DFT results

Crystal & Symmetry & Case & Theory & Cu site moment, m(Cu) [μ_B] & C site moment, m(C) [μ_B] \\
\hline
Co & Fm-3m & Cu-C pair (Cu on Co's site and interstitial C), 108-site supercell, 3.04 Å apart, sharing 3 host neighbours, C beside 6 Co & r²SCAN & 0.03 & 0.15 \\